DFT results

Q: What does r²SCAN give for the Mössbauer hyperfine parameters of 99Ru in monoclinic NiRuPt$_6$ (space group #12)?
A: The isomer shift at Ru nuclei with respect to a metallic Ru absorber is -0.40 mm/s, the Ru quadrupole interaction eQV_zz is 0.17 mm/s, the electric field gradient V$_{zz}$ at Ru is 2.21 ×10²¹ V/m² and the electric field gradient asymmetry η at the ruthenium nucleus is 0.20.

Task: estimate the r²SCAN result for orthorhombic La$_2$CoC$_4$ (space group #72).
Answer: average net Bader charge per La atom 1.71 e, average net Bader charge per Co atom 0.47 e and average net Bader charge per C atom -0.97 e